{"compound": "gas-phase dissociation Mo(CO)3(PMe3)⁺ → Mo(CO)2(PMe3) + CO⁺", "method": "ωB97M-V//ωB97X-D3(BJ)", "remark": "not checked against measurements", "ΔE_diss(0 K) [eV]": 9.21}
{"compound": "rocksalt MgO", "method": "r2SCAN+rVV10 with PBEsol's Born charges and ε∞", "remark": "r2SCAN+rVV10 misses the rise in permittivity seen in real (Be,Mg)O films", "static k value (at 0 K)": 9.5}
{"compound": "a-InGaZnO (In:Ga:Zn = 2:1:1)", "system": "Zn atom (bonded to 5 O; 2.48 Å from the defect) at interstitial H (charge -1; as a hydroxyl; nearest metals Zn at 2.5 Å, Zn at 2.6 Å, Ga at 2.7 Å, In at 2.8 Å and Ga at 3.0 Å)", "method": "LAK on r2SCAN geometries", "remark": "such values missed their lab check; a learned potential made the glass; the structure isn't a minimum in HSE06; metals trap two of the electrons, and in HSE06 such forms are almost never as stable as charge +1; includes a lasting rearrangement of the glass", "⁶⁷Zn C_Q [MHz]": -25.4}
{"compound": "hexagonal InP", "space_group": "#186", "system": "intrinsic I_1 fault on the (0001) plane", "method": "PBEsol on r2SCAN geometries", "electron potential-energy step across the fault, towards the cation face [eV]": -0.012}
{"compound": "magnesium-doped wurtzite ZnO (16.7% of cation sites)", "system": "ε = -2% (biaxial), (0001) film, Zn₄₀Mg₈O₄₈ SQS supercell, collective wurtzite-to-wurtzite inversion via the layered-hexagonal geometry", "method": "r2SCAN+rVV10", "remark": "not checked against measurements", "polarisation switching barrier [meV per formula unit]": 343.1, "energy of the switched state relative to the initial state, with the dopant sites unchanged [meV per formula unit]": -0.1}
{"compound": "Ru monomer on a monolayer of Zn strained pseudomorphically to Cu(100)", "method": "r2SCAN+rVV10", "remark": "this method missed its lab check on metal adatoms; the adatom is metastable, as it's lower once it enters or rearranges the surface; the adatom is partly embedded, or the surface buckles under it; functionals disagree on its spin; the added element's arrangement is assumed", "E_b of the adatom relative to the free atom (negative = bound) [eV]": -4.432}
{"compound": "initially bare Si(100), with buckled dimers (p(2×2)), after adsorbing 3.4 Cl per nm²", "system": "removal of one surface atom as SiCl(g), 1.18 nm² cell", "method": "rev-vdW-DF2//r2SCAN+rVV10", "remark": "not checked against measurements; an upper bound", "removal energy of the most easily removed site found, with surface species providing any ligands [eV]": 5.50}
{"compound": "O⁻ production by DEA to gas-phase WOF₄ with WF₄ as the neutral fragment", "method": "CCSD(T)//ωB97X-D3(BJ)", "remark": "not checked against measurements", "thermochemical threshold E_th(0 K) [eV]": 5.74}
{"compound": "Si₅₂N₅₆H₁₆ model of Si-rich a-SiN:H with 13% hydrogen content", "system": "reaction Si-N + H2 → Si-H + H-N of one molecule with one Si-N bond, at one 1.79 Å bond picked for a low product, with the attacked Si bonded to 3 N and 1 Si, and the leaving N to 3 Si at angles of 111° and 128° to the bond", "method": "PBE0-D3(BJ) on r2SCAN+rVV10 geometries", "remark": "the glass is a bond-switching model", "calculated zone-centre energy gap of the cell prior to the molecule's arrival [eV]": 4.08, "calculated Γ-point band gap of the supercell in the pre-reaction complex [eV]": 4.07, "calculated Γ-point band gap of the cell at the transition state [eV]": 4.07, "calculated Γ-point electronic gap of the cell in the reaction's final state [eV]": 3.97}
{"compound": "hexagonal Si₃N₄", "space_group": "#176", "system": "isostructural with β-Si₃N₄, [2-1-10] tensile strain under uniaxial stress conditions", "method": "r²SCAN", "ε_trans along [0001] at ε_axial = +15% [%]": -0.9, "ε_trans along [0001] at ε_axial = +17.5% [%]": -0.9, "ε_trans along [0001] at ε_axial = +20% [%]": -0.9, "ε_trans along [0001] at ε_axial = +21.6% [%]": -1.0, "ε_trans along [0001] at ε_axial = +22.5% [%]": -1.0, "ε_trans along [0001] at ε_axial = +23.1% [%]": -0.7}
{"compound": "Hf(NMe2)4 adsorbed on Si0.5Ge0.5(100)-(2×1), with one H on each dimer atom", "system": "coverage 0.82 per nm², intact", "method": "HSE06-D3//r2SCAN+rVV10", "remark": "not checked against measurements; one random arrangement of the alloy", "E_slab+ads − E_slab − E_ads,free [eV]": -0.83}
{"compound": "ZrO₂, polar orthorhombic Pca21 structure, O sublattice 1.56% vacant with no charge compensation", "system": "0 GPa, relaxed Zr₃₂O₆₃ supercell, single domain, 1-axis on the long axis, 3-axis on the polarization vector as defined from cubic fluorite", "method": "r2SCAN+rVV10", "remark": "not checked against measurements", "d33 [pm/V]": -3.6, "d31 [pm/V]": -2.0, "d32 [pm/V]": -3.1, "d15 [pm/V]": -2.6, "d24 [pm/V]": 8.2, "thin-film piezoelectric coefficient d33,f along c, substrate-clamped [pm/V]": -5.21}
{"compound": "gaseous Fe(C2H4)(CO)4", "system": "name: tetracarbonyl(ethylene)iron", "method": "ωB97M-V//ωB97X-D3(BJ)", "remark": "not checked against measurements; the double hybrid and the other functionals disagree", "ionisation energy (vertical) [eV]": 8.05, "AIE [eV]": 7.12, "adiabatic EA with the anion optimized to a complex of weakly interacting fragments [eV]": 0.93}
{"compound": "hydroxylated monoclinic ZrO2(-111), with 4.5 bridging OH per nm²", "system": "reaction [C4H10O3P]H* + Hf(NMe2)4 → [C4H10O3P]Hf(NMe2)3* + HNMe2 (Hf(NMe2)4 = tetrakis(dimethylamido)hafnium) at a full inhibitor layer of butylphosphonic acid (bound by BuPO3H2 + OH* → PC4H10O3* + H2O; 4.5 per nm²), less one molecule per cell,, 1.33 nm² cell, gas at 10 Pa", "method": "transition-state theory on rev-vdW-DF2//r2SCAN+rVV10", "remark": "not checked against measurements; a chelated product may be lower; from a constrained structure, not a true saddle; the reference layer relaxed to a lower form; the top may be a constrained point on the way into the layer; with estimated vibrations", "common logarithm of the net per-site reaction rate in s⁻¹ at 150 °C, competition from other reactions ignored": -1.6, "common logarithm of the net per-site reaction rate in s⁻¹ at 250 °C, competition from other reactions ignored": -2.9, "common logarithm of the net per-site reaction rate in s⁻¹ at 350 °C, competition from other reactions ignored": -3.7}
{"compound": "TS3 of the aqueous Si(NH₂)₂(OH)-NHSiH₃ + HF reaction (Si–N cleavage, cluster model of SiN_x)", "system": "3 further explicit waters, etchant at 1 mol/L, associative path; at this point: 3 H transfers", "method": "B3LYP-D4/C-PCM", "Si–N(leaving group) distance [Å]": 1.736, "absolute value of the imaginary frequency [cm⁻¹]": 776}
{"compound": "NH_S in free-standing monolayer 1T-SnS₂", "method": "r2SCAN+rVV10", "remark": "not checked against measurements", "formation energy when neutral (from N2 gas, H2 gas and α-S) [eV]": 0.25}
{"compound": "interstitial H in amorphous In-Ga-Zn oxide (In:Ga:Zn = 1:4:1)", "method": "HSE06", "remark": "a learned potential made the glass; not checked against measurements; in r2SCAN it would probably ionise first at some sites; a larger cell would probably lower r2SCAN's barrier at some sites", "σ over sites of the lowest single-hop barrier for metal-bonded H to hydroxyl, charge -1 [eV]": 0.42}
{"compound": "AlH(CH₃) adsorbed on Ru-precovered (22.3 nm⁻²) Al-terminated RuAl(100)", "system": "periodic surface cell of 1.07 square nanometres", "method": "rev-vdW-DF2", "remark": "a bond is so stretched that an adsorbate may be little more than its pieces; the program warned about an electronic state; the layer is metastable", "adsorbate net charge from Bader charge analysis [e]": 0.83, "adsorption-induced work function change [eV]": -0.45, "wavenumber of the stiffest harmonic adsorbate mode [cm⁻¹]": 3030}
{"compound": "monoclinic InGaZnO₄", "space_group": "#10", "system": "vacant indium site, Ga and Zn ordered in rows, charge -1, spin 1, on the In site with 6 O at a mean 2.19 Å, about C2h symmetry, nucleus: Ga with 5 O at 1.86 to 2.21 Å, 3.97 Å from the atom with the most spin, mean of 4 alike", "method": "r2SCAN on HSE06 geometries", "remark": "this charge is never the stable one", "nuclear quadrupole coupling constant (NQCC) of gallium-69 [MHz]": -9.58, "Voronoi atomic spin population ρ [electrons]": 0.000}
{"compound": "hexagonal RhB", "method": "GGA-PBEsol", "remark": "not checked against measurements", "a-axis ρ₀λ figure of merit in the constant-mean-free-path approximation [×10⁻¹⁶ Ω m²]": 22.2, "c-axis ρ₀λ figure of merit in the constant-mean-free-path approximation [×10⁻¹⁶ Ω m²]": 12.6, "direction-averaged ρ₀λ product (constant mean free path approximation) [×10⁻¹⁶ Ω m²]": 17.7}
{"compound": "hydroxylated m-HfO₂(-111) with 2.3 terminal and 2.3 bridging OH groups per nm²", "system": "band of the O-H stretch of hydrogen-bonded OH bonded to two Hf (one mode per cell) at the reacting site after the step O-H* + SiMe2(NMe2)2 → O-SiMe2(NMe2)* + HNMe2, slab model with a cell area of 1.3 nm²", "method": "GGA-PBEsol", "remark": "not checked against measurements; the product may have lower forms; rough, from few k-points", "IR intensity per cell summed over both in-plane directions [km/mol]": 890}
{"compound": "cyclo[CH₂CH₂CH₂CHCH]_ads → cyclo[CH₂CH₂CHCHCH]_ads + H_ads at the rhodium (211) surface", "method": "rev-vdW-DF2", "remark": "this method missed its lab check", "barrier height from the adsorbed reactant to the transition state [eV]": 0.23, "transition-state energy relative to the gas-phase reactant [eV]": -1.65}
{"compound": "N diffusion along the Σ3(112)[1-10] symmetric tilt GB in bcc Mo", "method": "GGA-PBEsol", "remark": "the same calculation in r2SCAN missed its lab check", "diffusion activation energy along [1-10], including any defect formation [eV]": 1.68, "diffusion activation energy along [11-1], including any defect formation [eV]": 1.79, "minimum activation energy over directions, referenced to bulk diffusion [eV]": 0.88, "lowest grain-boundary diffusion activation energy relative to bulk, including the segregation energy [eV]": -0.56}
{"compound": "HfSiO4", "space_group": "I41/amd", "system": "N on O's site next to a vacancy of O, charge 0, spin 1/2, about Cs symmetry, nucleus: Si with 4 O at 1.63 to 1.65 Å, 5.5 Å from the atom with the most spin", "method": "DD-PBE0 on HSE06 geometries", "remark": "this charge is never the stable one", "Voronoi atomic spin population ρ [electrons]": 0.003}
{"compound": "amorphous TiO₂ with 4.1 OH/nm²", "system": "reaction [C2H3O2]* + TiCl4 → Cl* + [C2H3O2]TiCl3* at a full inhibitor layer of acetic acid (bound by AcOH + OH* → C2H3O2* + H2O; 4.1 per nm²), less one molecule per cell,, 1.46 nm² surface unit cell, gas-phase pressure of 10 Pa", "method": "transition-state theory on optB88-vdW//r2SCAN+rVV10", "remark": "not checked against measurements; one patch of a glass that a learned potential made; with estimated vibrations", "log10 of the surface reaction rate constant relative to the adsorbed state, k in s⁻¹, T = 250 °C": 2.5}
{"compound": "gas-phase reaction HfCp2Cl2 + HOSiH2OSiH2OH → Hf(OSiH2OSiH2OH)Cp2Cl + HCl", "system": "path: proton relay through the neighboring OH; second reactant: a molecular model of a pair of neighbouring silanols; surface modeled: silica", "method": "ωB97M-V//ωB97X-D3(BJ)", "remark": "not checked against measurements; the direct proton transfer may be lower", "singlet TS enthalpy relative to isolated reactants (T = 298 K) [kJ/mol]": 11.0}
{"compound": "interstitial H near the interface of nitrided SiO2 on 4H-SiC(11-20)", "system": "5.3 Å into the 4H-SiC from interface 2, bonded to 1 C + 1 Si at charge +1, bonded to 4 Si at charge -1", "method": "r²SCAN", "remark": "one site in one model; its depth differs with its charge; the same calculation in HSE06 missed its lab check", "effective electron correlation energy, U_eff, of the defect in charge state 0 [eV]": -1.13}
{"compound": "amorphous indium zinc oxide with an atomic In:Zn ratio of 1:2", "system": "O atom (bonded to 3 In and 1 Zn; 2.80 Å from the defect) at an O vacancy holding two H (charge 0; as two H on metals; the missing O was bonded to 4 In; nearest metals In at 2.3 Å, In at 2.6 Å, In at 2.6 Å, In at 2.8 Å and Zn at 3.0 Å)", "method": "r²SCAN", "remark": "such values missed their lab check; a learned potential made the glass", "oxygen-17 quadrupolar coupling C_Q [MHz]": 2.35, "quadrupolar asymmetry": 0.44}
{"compound": "AlN(0001) with three NH₂ and one NH₃ per four surface Al atoms", "system": "reaction N-H* + Mo(MeCp)(CO)2(NO) → N-Mo(CO)2(NO)* + MeCpH (Mo(MeCp)(CO)2(NO) = dicarbonyl(methylcyclopentadienyl)(nitrosyl)molybdenum), 1.00 nm² periodic slab model", "method": "ωB97M-V//r2SCAN+rVV10", "remark": "r2SCAN+rVV10 missed its lab check on barriers; a higher saddle may lie on the way; the polar slab has an unscreened field", "energy barrier with respect to the adsorbed state [eV]": 3.33, "ΔE‡ relative to the separated reactants [eV]": 2.57}
{"compound": "displacement of H₂O from [Ir(NH₃)(H₂O)₅]³⁺ by NH₃ to form [Ir(NH₃)₂(H₂O)₄]³⁺ in aqueous solution", "method": "ωB97M-V/SMD//B3LYP-D4 with 12 explicit outer waters", "remark": "this method missed its lab check; the method's mean absolute error on like measurements is 1.8 log units", "log K for binding at 25 °C": 10.9, "standard molar Gibbs energy of reaction at 25 °C [kJ/mol]": -62.0}
{"compound": "substitutional nitrogen impurity (N_O) in amorphous In-Ga-Zn-O of composition In:Ga:Zn = 2:1:3", "system": "at an O position whose bonds measured 1.88 and 1.92 Å to Zn and 2.04 Å to In before the defect was introduced", "method": "HSE06 (relaxed in HSE06)", "remark": "a learned potential made the glass; not checked against measurements, and a related check on crystals missed; one site in one model", "(0/-) defect level below the bottom of the conduction band [eV]": 0.17, "(0/-) defect level above the top of the valence band [eV]": 2.15}
{"compound": "amorphous SiO2 with 4.1 OH per nm²", "system": "reaction O-H* + Si2Cl6 → O-Si(SiCl3)Cl2* + HCl at a full inhibitor layer of (dimethylamino)trimethylsilane (bound by SiMe3(NMe2) + H* → SiC3H9* + C2H7N; 2.8 per nm²), less one molecule per cell,, 1.45 nm² cell, gas at 10 Pa", "method": "transition-state theory on HSE06-D3(BJ)//r2SCAN+rVV10", "remark": "not checked against measurements; one patch of a glass that a learned potential made; the slab has a lower form; with estimated vibrations", "k_B T² d ln k/dT for the reaction from the adsorbed state at 400 °C [eV]": 1.23, "log10 of the surface reaction rate constant relative to the adsorbed state, k in s⁻¹, T = 400 °C": 2.5, "log10 k_r (reverse reaction, k_r in s⁻¹) at 400 °C": 4.7, "log10 of the reactive sticking probability at 400 °C": -10.3}